{"formula": "Cu2InS3", "sg": "Cc, #9", "xc": "r2SCAN", "D_calc [g cm⁻³]": 4.72, "energy relative to the most stable decomposition products [meV/atom]": -4, "cohesive energy per atom [eV per atom]": 3.71, "total DOS at the Fermi energy [per eV per atom]": 0.49}
{"formula": "CdCsSe3Sm", "sg": "Cmcm, #63", "xc": "r2SCAN", "D_calc [g cm⁻³]": 5.32, "energy relative to the most stable decomposition products [meV/atom]": -11, "expt.": "density = 5.529 g/cm³ (orthorhombic, 153 K, calculated from X-ray cell)"}
{"formula": "CdCsLuTe3", "sg": "Cmcm, #63", "xc": "r2SCAN", "D_calc [g cm⁻³]": 5.92, "energy relative to the most stable decomposition products [meV/atom]": -9, "cohesive energy per atom [eV per atom]": 3.40, "expt.": "density = 6.106 g/cm³ (orthorhombic, X-ray density)"}
{"formula": "CoMn8", "sg": "I4/mmm, #139", "xc": "r2SCAN", "D_calc [g cm⁻³]": 6.52, "energy relative to the most stable decomposition products [meV/atom]": 35, "cohesive energy per atom [eV per atom]": 3.43, "total DOS at the Fermi energy [per eV per atom]": 0.72}
{"formula": "KLiO6P2", "sg": "C2/c, #15", "xc": "r2SCAN", "D_calc [g cm⁻³]": 2.42, "energy relative to the most stable decomposition products [meV/atom]": -8, "cohesive energy per atom [eV per atom]": 5.09}
{"formula": "Au3Ca2In5", "sg": "Cmc2_1, #36", "xc": "r2SCAN+rVV10", "D_calc [g cm⁻³]": 9.06, "energy relative to the most stable decomposition products [meV/atom]": -2, "cohesive energy per atom [eV per atom]": 3.49, "total DOS at the Fermi energy [per eV per atom]": 0.39}
{"formula": "Cd2CuGaTe4", "sg": "I-42m, #121", "xc": "r2SCAN+rVV10", "D_calc [g cm⁻³]": 5.88, "energy relative to the most stable decomposition products [meV/atom]": 24, "cohesive energy per atom [eV per atom]": 2.86}
{"formula": "La6O12Os", "sg": "R-3, #148", "xc": "r2SCAN", "D_calc [g cm⁻³]": 6.63, "energy relative to the most stable decomposition products [meV/atom]": 3, "cohesive energy per atom [eV per atom]": 6.67}